Simulation summary

* NbW2Mo5 (space group I4/mmm): DFT-PBEsol DOS within ~0.4 eV of EF 0.505 states/eV per atom
* CuGaTi2O6 (space group R3), Co_Cu defect, on 1 of 4 sublattice sites: DFT (r2SCAN) a-axis length 5.072 Å, c lattice constant 13.67 Å, ⟨dNN⟩ (dopant site, 3-fold coordination) 2.105 Å, per-atom volume change ΔV/V0 -0.213 %
* Rb2TeCl2Br4 (space group I4/m): DFT-PBEsol (remark: without LO-TO splitting) ω_max(Γ) 256 cm^-1
* In2AlP3 (010) surface (space group Cmc2_1), 10.5 Å slab: HSE12s computed minimum vertical band gap 2.086 eV
* K₃Sb₂ (space group C2/c, monoclinic), substitutional Rb on the K site (14-fold site), sublattice concentration 1/18: DFT (r2SCAN) a-axis length 9.291 Å, b lattice parameter 9.527 Å, c lattice constant 9.303 Å, ⟨dNN⟩ (dopant site, 14-fold coordination) 4.024 Å, per-atom volume change ΔV/V0 0.659 %
* Mg2La3Ga9 (space group C2/m), neutral Va_Ga defect (12-fold site), 28-atom host supercell, chemical potentials taken from the elemental phases: DFT (r2SCAN) E_form 1.4 eV
* TiPtGe2 (space group Pmc21), (110) surface, 8.9 Å film: r2SCAN+rVV10 computed bandgap energy 0.0 eV
* NaCN4H3O (space group Pmma), free-standing 2D crystal, 1 ML: HSE06+D3 (remark: doubtful) hole effective mass (harmonic mean over directions) 1.931 mₑ